DFT results

orthorhombic Ti3SiN(131) surface [Cmcm]; r²SCAN; surface energy per unit area: 2.27 J/m²